Simulation summary

DFT (PBEsol) gives Ni2Pd5Sb in I4/mmm, tetragonal a calculated band-gap energy of 0.0 eV.